Calculated properties

When hexagonal VWTe4 (space group P-6m2) is calculated with PBEsol (remark: doubtful: it includes the strain energy of another functional's geometry), the formation energy per atom is -0.13 eV atom⁻¹.